First-principles data

According to DFT-LDA, the (110) facet of zinc-blende gallium(III) antimonide in F-43m (thickness t = 17.1 Å) has an average nearest-neighbour interatomic distance of 2.611 Å, a distance between the top and bottom atomic planes of the slab of 15.50 Å and a minimum atomic pair distance r_min of 2.592 Å.

At the GGA-PBEsol level, the (100) surface of Ag2Se in P212121 (9.0 Å film) shows an average nearest-neighbour interatomic distance of 2.545 Å, a distance between the top and bottom atomic planes of the slab of 8.843 Å and a minimum atomic pair distance r_min of 2.471 Å.

According to GGA-PBEsol, the (11-20) facet of ScGaN2 in P3m1 (thickness t = 6.7 Å) has an average nearest-neighbour interatomic distance of 1.928 Å, a distance between the top and bottom atomic planes of the slab of 5.238 Å and a minimum atomic pair distance r_min of 1.860 Å.

At the r²SCAN+D3(BJ) level, a 2D slab of zirconium nitride bromide in Pmmn (number of layers: 1) shows an average nearest-neighbour interatomic distance of 2.348 Å, an out-of-plane distance between the outermost atoms of 5.956 Å, a unit cell dimension a of 3.610 Å and a cell parameter along the b axis of 4.102 Å.

At the GGA-PBEsol level, the (11-20) facet of ScAgS2 in R3m (thickness t = 7.4 Å) shows an average nearest-neighbour interatomic distance of 2.430 Å, a distance between the top and bottom atomic planes of the slab of 5.939 Å and a minimum atomic pair distance r_min of 2.408 Å.

At the PBE+D3(BJ) level, a 2D slab of BiSbTe3 in R-3m (layer count 2) shows an average nearest-neighbour interatomic distance of 3.057 Å, an out-of-plane distance between the outermost atoms of 17.58 Å and an average interlayer spacing of 10.19 Å.

According to rev-vdW-DF2, a sheet of FeSe in P4/nmm (1 layer) (remark: doubtful) has an average nearest-neighbour interatomic distance of 2.299 Å, an out-of-plane distance between the outermost atoms of 2.813 Å and a unit cell dimension a of 3.637 Å.

According to GGA-PBEsol, the (001) facet of β-zirconium monosilicide (thickness t = 9.4 Å) has an average nearest-neighbour interatomic distance of 2.556 Å, a distance between the top and bottom atomic planes of the slab of 7.650 Å and a minimum atomic pair distance r_min of 2.413 Å.

According to GGA-PBEsol, the (0001) facet of Mn3Sn in P6_3/mmc (thickness t = 8.5 Å) has an average nearest-neighbour interatomic distance of 2.518 Å, a distance between the top and bottom atomic planes of the slab of 6.916 Å and a minimum atomic pair distance r_min of 2.424 Å.

According to r²SCAN, the (001) facet of periclase (magnesium monoxide) (thickness t = 8.4 Å) has an average nearest-neighbour interatomic distance of 2.090 Å, a distance between the top and bottom atomic planes of the slab of 6.344 Å and a minimum atomic pair distance r_min of 2.082 Å.

According to DFT-LDA, the (100) facet of BaBiO2Cl in Cmcm (thickness t = 11.6 Å) has an average nearest-neighbour interatomic distance of 2.402 Å, a distance between the top and bottom atomic planes of the slab of 11.85 Å and a minimum atomic pair distance r_min of 2.056 Å.

At the r²SCAN level, the (11-20) facet of V2CAs in P6_3/mmc (thickness t = 4.6 Å) shows an average nearest-neighbour interatomic distance of 2.106 Å, a distance between the top and bottom atomic planes of the slab of 3.814 Å and a minimum atomic pair distance r_min of 1.960 Å.

According to GGA-PBE, the (001) facet of MnFe2CoNi2 in P2/m (thickness t = 6.1 Å) has an average nearest-neighbour interatomic distance of 2.442 Å, a distance between the top and bottom atomic planes of the slab of 4.099 Å and a minimum atomic pair distance r_min of 2.411 Å.

At the GGA-PBEsol level, the (100) surface of Ga2NP in Pmn21 (3.5 Å film) shows an average nearest-neighbour interatomic distance of 1.946 Å, a distance between the top and bottom atomic planes of the slab of 2.721 Å and a minimum atomic pair distance r_min of 1.834 Å.

At the GGA-PBEsol level, the (11-20) facet of NbSi3C4 in P3m1 (thickness t = 7.8 Å) shows an average nearest-neighbour interatomic distance of 1.863 Å, a distance between the top and bottom atomic planes of the slab of 6.615 Å and a minimum atomic pair distance r_min of 1.768 Å.

According to GGA-PBEsol, the (11-20) facet of α-lithium aluminium oxide (thickness t = 8.4 Å) has an average nearest-neighbour interatomic distance of 1.879 Å, a distance between the top and bottom atomic planes of the slab of 7.037 Å and a minimum atomic pair distance r_min of 1.767 Å.

According to GGA-PBE, the (001) facet of r-TiAl2 (thickness t = 6.1 Å) has an average nearest-neighbour interatomic distance of 2.745 Å, a distance between the top and bottom atomic planes of the slab of 4.228 Å and a minimum atomic pair distance r_min of 2.708 Å.

At the GGA-PBE level, the (100) surface of Y2ScInN4 in I-4m2 (4.8 Å film) shows an average nearest-neighbour interatomic distance of 2.235 Å, a distance between the top and bottom atomic planes of the slab of 2.787 Å and a minimum atomic pair distance r_min of 2.101 Å.

According to GGA-PBEsol, the (110) facet of anatase hafnium(IV) oxide (thickness t = 5.6 Å) has an average nearest-neighbour interatomic distance of 1.947 Å, a distance between the top and bottom atomic planes of the slab of 4.563 Å and a minimum atomic pair distance r_min of 1.927 Å.

At the PBE+D3(BJ) level, a sheet of GaTe in R3m (2 layers) shows an average nearest-neighbour interatomic distance of 2.565 Å, an out-of-plane distance between the outermost atoms of 13.32 Å and an average interlayer spacing of 8.302 Å.

According to GGA-PBEsol, the (0001) facet of TaMo4 in R-3m (thickness t = 4.6 Å) has an average nearest-neighbour interatomic distance of 2.449 Å, a distance between the top and bottom atomic planes of the slab of 3.063 Å and a minimum atomic pair distance r_min of 2.383 Å.

According to GGA-PBE, the (11-20) facet of cobalt monotelluride in P6_3/mmc (thickness t = 7.9 Å) has an average nearest-neighbour interatomic distance of 2.509 Å, a distance between the top and bottom atomic planes of the slab of 6.097 Å and a minimum atomic pair distance r_min of 2.455 Å.

At the GGA-PBEsol level, the (001) facet of cadmium metastannate in C2/m (thickness t = 7.0 Å) shows an average nearest-neighbour interatomic distance of 2.046 Å, a distance between the top and bottom atomic planes of the slab of 7.253 Å and a minimum atomic pair distance r_min of 2.018 Å.

At the GGA-PBEsol level, the (010) facet of HfZrNbN3 in Imm2 (thickness t = 8.9 Å) shows an average nearest-neighbour interatomic distance of 2.182 Å, a distance between the top and bottom atomic planes of the slab of 6.991 Å and a minimum atomic pair distance r_min of 2.121 Å.

At the GGA-PBEsol level, the (10-11) facet of Cu2HfP2 in P-3m1 (thickness t = 8.6 Å) shows an average nearest-neighbour interatomic distance of 2.325 Å, a distance between the top and bottom atomic planes of the slab of 8.481 Å and a minimum atomic pair distance r_min of 2.232 Å.

According to GGA-PBE, the (11-20) facet of GaAlN2 in P3m1 (thickness t = 6.3 Å) has an average nearest-neighbour interatomic distance of 1.857 Å, a distance between the top and bottom atomic planes of the slab of 4.900 Å and a minimum atomic pair distance r_min of 1.785 Å.

At the GGA-PBEsol level, the (100) surface of Cu3Si in I4/mmm (7.2 Å film) shows an average nearest-neighbour interatomic distance of 2.422 Å, a distance between the top and bottom atomic planes of the slab of 5.294 Å and a minimum atomic pair distance r_min of 2.382 Å.

At the GGA-PBE level, the (010) facet of TiVSi4 in Amm2 (thickness t = 5.2 Å) shows an average nearest-neighbour interatomic distance of 2.476 Å, a distance between the top and bottom atomic planes of the slab of 3.842 Å and a minimum atomic pair distance r_min of 2.407 Å.

According to r²SCAN, the (010) surface of WMo2C3 in Cm (7.2 Å film) has an average nearest-neighbour interatomic distance of 2.115 Å, a distance between the top and bottom atomic planes of the slab of 5.659 Å and a minimum atomic pair distance r_min of 2.030 Å.

According to PBE+D3(BJ), a 2D slab of HfTaS2Se2 in P2/m (layer count 2) has an average nearest-neighbour interatomic distance of 2.529 Å, an out-of-plane distance between the outermost atoms of 9.318 Å and an average interlayer spacing of 5.980 Å.

At the GGA-PBE level, a (111)-oriented film of Zr3Al (thickness ≈ 8 Å, Cd substituted for the outermost Al) shows an average nearest-neighbour interatomic distance of 3.015 Å, an out-of-plane distance between the outermost atoms of 5.320 Å and a nearest-neighbour distance from a substitution site to the rest of the slab of 3.107 Å.

According to GGA-PBEsol, the (010) facet of In3GaN4 in Cm (thickness t = 8.6 Å) has an average nearest-neighbour interatomic distance of 2.015 Å, a distance between the top and bottom atomic planes of the slab of 7.281 Å and a minimum atomic pair distance r_min of 1.853 Å.